amorphous InGaZnO4 of low density (5.24 g/cm³), Zn atom (bonded to 4 O at 1.88 to 2.17 Å), defect-free, quenched sample 5
functional: r²SCAN
remark: such values missed their lab check; a learned potential made the glass
zinc-67 quadrupolar coupling C_Q: -30.9 MHz
electric-field-gradient (EFG) asymmetry η: 0.64